Crystal	Space group	Method	Result
cubic YGa₃	Pm-3m, No. 221	r²SCAN	bulk modulus 73 GPa
lanarkite-type Pb₂MoO₅	-	BSE on r2SCAN	X-ray linear dichroism (XLD) at the oxygen K edge 2.41 Mb; E_CBM − E_peak for the first O K-edge XANES peak (BSE) 2.2 eV